First-principles data

With r²SCAN, we obtain for the (231) surface of Fe4Ge (space group I4/m) a surface energy of 1.96 J/m².
Calculations on a (114)-oriented surface of orthorhombic ordered LiMg₀.₂₅Hg₀.₇₅ (space group Immm) with r²SCAN yield a surface energy of 0.64 J/m².
Calculations on the (10-11) surface of Ho3CuGeS7 (space group P63) with r²SCAN yield a surface energy of 0.76 J/m².
Calculations on a (110)-oriented surface of tetragonal LiAlTe₂ (lithium aluminum telluride) (space group I4̄2d) with r²SCAN yield a surface energy of 0.39 J/m².
With r2SCAN+rVV10, we obtain for the (101) surface of CsAsTe2 (space group P21/c) a surface energy of 0.25 J/m².
Calculations on a (001)-oriented surface of orthorhombic La-Rh compound La₂Rh (space group Pnma) with r²SCAN yield a surface energy of 0.68 J/m².
Calculations on a (101)-oriented surface of orthorhombic La-Pt-Ga compound La₂Pt₄Ga₃ (space group Cmce) with r²SCAN yield a surface energy of 1.09 J/m².
Calculations on the (101) surface of LaTiO2N (space group I212121) with r²SCAN yield a surface energy of 1.48 J/m².
With r²SCAN, we obtain for a (210)-oriented surface of orthorhombic ordered Cd₀.₇₅Zn₀.₂₅O (space group Pmn2₁) a surface energy of 0.92 J/m².
With r²SCAN, we obtain for a (101)-oriented surface of tetragonal Li₂SiTe₄Zn (space group I4̄2m) (remark: perhaps lowered by a distortion) a surface energy of 0.47 J/m².
With r2SCAN+rVV10, we obtain for a (001)-oriented surface of tetragonal HSbSr₂ (space group P4/nmm) a surface energy of 0.53 J/m².
Calculations on a (331)-oriented surface of cubic Sc-Ru-In compound Sc₂RuIn (space group Fm3̄m) with r²SCAN yield a surface energy of 1.38 J/m².
With r²SCAN, we obtain for a (101̄2)-oriented surface of trigonal Sr-Ga-Sn compound Sr₂Ga₃Sn (space group P3m1) a surface energy of 0.69 J/m².
With r²SCAN, we obtain for the (210) surface of MnCoP (space group Pnma) a surface energy of 1.63 J/m².
With r²SCAN, we obtain for a (103̄)-oriented surface of monoclinic Sr₄BiO₇ (strontium bismuth oxide) (space group P2₁) a surface energy of 0.82 J/m².
Calculations on the (01-18) surface of Mg2TeSe (space group R3m) with r2SCAN+rVV10 yield a surface energy of 0.51 J/m².